DFT results

CH₃OH on F-precovered Ir(211) (12.8 F/nm²), 1.09 nm² of surface per periodic cell by optB88-vdW//rev-vdW-DF2 (remark: the same calculation in rev-vdW-DF2 missed its lab check on clean surfaces) -> energy of adsorption (negative = exothermic) -1.70 eV, adsorption energy penalty vs. the clean surface (positive = weaker binding) -0.76 eV